Computed values

Crystal; Space group; System; Method; Remark; Log10 of the vacancies per host atom needed to trap half of the B (100 °C); Log10 of the vacancies per host atom needed to trap half of the B (400 °C); Log10 of the vacancies per host atom needed to trap half of the B (800 °C)
hafnium carbide (HfC); Fm-3m; V_C–B complex; r2SCAN; not checked against measurements; -39.4; -21.6; -13.4